DD-RSH-CAM predicts that rhombohedral N3S3F3 (No. 148) has a calculated DD-RSH-CAM direct–fundamental gap difference E_g,dir − E_g of 0.04 eV.
DD-RSH-CAM with spin-orbit coupling predicts that monoclinic Sb4Se3S3 (No. 11) has a calculated DD-RSH-CAM direct–fundamental gap difference E_g,dir − E_g of 0.11 eV.
DD-RSH-CAM with spin-orbit coupling predicts that orthorhombic Tl2SnO3 (No. 62) has a calculated DD-RSH-CAM direct–fundamental gap difference E_g,dir − E_g of 0.14 eV.
DD-RSH-CAM with spin-orbit coupling gives cubic Tl3TaSe4 (No. 217) a calculated DD-RSH-CAM direct–fundamental gap difference E_g,dir − E_g of 0.08 eV.
DD-RSH-CAM with spin-orbit coupling gives rhombohedral CuSbS3 (No. 148) a calculated DD-RSH-CAM direct–fundamental gap difference E_g,dir − E_g of 0.06 eV.
DD-RSH-CAM with spin-orbit coupling predicts that LiHg2AlSe4 (I-4) has a calculated DD-RSH-CAM direct–fundamental gap difference E_g,dir − E_g of 0.00 eV.
DD-RSH-CAM gives triclinic Ca3Al3N5 (No. 2) a calculated DD-RSH-CAM direct–fundamental gap difference E_g,dir − E_g of 0.16 eV.
DD-RSH-CAM with spin-orbit coupling gives trigonal W(N3)6 (No. 147) a calculated DD-RSH-CAM direct–fundamental gap difference E_g,dir − E_g of 0.02 eV.